{"formula": "substrate-free HfO₂ film with a thickness of 6 cation layers, cut parallel to the (010) plane of the polar Pca21 crystal", "case": "polar c axis, coverage of 3 H₂O per 26 Å² on each face", "xc": "r²SCAN on r²SCAN+rVV10 geometries", "remark": "not checked against measurements; some molecules are loosely bound and turn easily; sensitive to the arrangement of H", "unsigned vacuum potential jump ΔV_vac between opposite faces [eV]": 0.04}
{"formula": "unsupported (001) nanosheet comprising 6 cationic layers of m-ZrO₂ (P21/c)", "case": "1 HF(ads) per side per cell, cell area 27 Å²", "xc": "LDA on r²SCAN+rVV10 geometries", "remark": "not checked against measurements; sensitive to the arrangement of H", "unsigned vacuum potential jump ΔV_vac between opposite faces [eV]": 0.00}
{"formula": "anatase TiO₂ (100) (bulk I41/amd, free-standing slab, 8 cation layers)", "case": "2×1 supercell, 7 H₂O adsorbed on each surface per 72 Å² cell", "xc": "r²SCAN+rVV10", "remark": "not checked against measurements; some molecules are loosely bound and turn easily; sensitive to the arrangement of H", "unsigned vacuum potential jump ΔV_vac between opposite faces [eV]": 0.00, "ionization potential change ΔI compared with the bare slab (bulk valence band top to vacuum level, both faces averaged) [eV]": -0.78}
{"formula": "unsupported (111) nanosheet comprising 5 cationic layers of m-Hf₀.₅Zr₀.₅O₂ (P21/c)", "case": "alternating Hf/Zr layers, NH substituted for O at 4 site(s) per 49 Å² cell on each side", "xc": "PBEsol on r²SCAN+rVV10 geometries", "remark": "not checked against measurements; sensitive to the arrangement of H", "unsigned vacuum potential jump ΔV_vac between opposite faces [eV]": 0.02}
{"formula": "free-standing α-Al₂O₃ in the corundum structure (R3̄c, (112̄0) slab, thickness = 6 cation layers)", "case": "hkl in the 4.8 × 4.8 × 13.0 Å cell setting, 2 H₂O/36 Å² adsorbed on each face", "xc": "PBEsol on r²SCAN+rVV10 geometries", "remark": "not checked against measurements; sensitive to the arrangement of H", "unsigned vacuum potential jump ΔV_vac between opposite faces [eV]": 0.00}